Calculated properties

compound & space group & system & theory & result \\
\hline
Sr$_{7}$Os$_{4}$O$_{19}$ & C2/m, No. 12 & - & DFT (r2SCAN) & bulk modulus B 114 GPa \\
Ba3FeNb2O9 & P-3m1 & neutral O vacancy, O-rich & DFT (r2SCAN) & formation energy 5.72 eV \\